Simulation summary

hexagonal lanthanum(III) oxide in P-3m1, Al atom occupying a La lattice site adjacent to an O vacancy | r²SCAN | transition level ε(+2/+1) measured from the VBM 3.06 eV | transition level ε(+1/0) measured from the VBM 3.71 eV | transition level ε(0/−1) measured from the VBM 3.98 eV | transition level ε(−1/−2) measured from the VBM 4.23 eV
lonsdaleite germanium, lattice vacancy | r2SCAN with HSE06 band edges (remark: In silicon so small a cell misses the pairing of the vacancy's bonds, so +1 comes out stable, which it isn't, and in r2SCAN the levels were 0.4 eV off) | transition level ε(0/−1) measured from the VBM 0.02 eV | transition level ε(0/−1) measured down from the CBM 0.37 eV | transition level ε(−1/−2) measured from the VBM 0.07 eV | transition level ε(−1/−2) measured down from the CBM 0.31 eV
Zr3Y4O12 (112) surface in P-1, outermost layer O, subsurface O and 4 O | r²SCAN | position of filled surface states above the valence band edge 0.31 eV | direction-averaged surface stress (tensile positive) 2.9 N/m
La2NBr2F in Ibam, Br vacancy | r2SCAN with HSE06 band edges | full width at half maximum of the emission band at 300 K for hole capture at charge 0 0.45 eV